Q: What does r2SCAN with independent particles and G0W0's gap, at 266 nm give for ordered CaHf0.25Ti0.75SiO5 (space group P-1) (gap: G0W0, wavelength: 266, thickness: 500)?
A: The refractive index at 266 nm (for photon energies below the direct gap) is 2.06 and the double refraction at 266 nm (if that is longer than the direct-gap wavelength) is 0.241.